## Tl₄Bi (P3̄m1, No. 164)
DFT (PBEsol) results
mean atomic volume: 29 Å³/atom

## AgAlSiS₄ (I4̄, No. 82)
SCAN results
mean atomic volume: 22 Å³/atom

## Bi₂In₂S (R3̄m, No. 166)
AM05 results
mean atomic volume: 27 Å³/atom

## NiCo3GeSi3 (R3)
PET-OMat-S (machine-learned potential) results
mean atomic volume: 11 Å³/atom